DFT results

When V_Ni⁰ (site 2 of 4) in TaFe2Ni9 intermetallic in P4/mmm, No. 123 (supercell of 48 atoms) is calculated with N12, the density of states within about 0.4 eV of the Fermi energy is 0.859 states/eV per atom, the spin polarisation of the electronic states near the Fermi level is -49.79 %, the total spin magnetic moment of the cell is 35.7 μB and the maximum spin magnetic moment on a single atom is 2.915 μB.

When Ge substituting for Al in LaYGaAl in F-43m (1 in 16) is calculated with PBEsol, the density of states within about 0.4 eV of the Fermi energy is 0.496 states/eV per atom.

When TiAu12Ag3 intermetallic in P4/mmm, No. 123 is calculated with r2SCAN, the density of states within about 0.4 eV of the Fermi energy is 0.440 states/eV per atom, the spin polarisation of the electronic states near the Fermi level is 16.71 % and the maximum spin magnetic moment on a single atom is 0.985 μB.

We ran HSEsol on Ir_Y⁰ in Y2Ir3Ga intermetallic in R-3m, No. 166 (supercell of 48 atoms) and found that its density of states within about 0.4 eV of the Fermi energy is 0.483 states/eV per atom.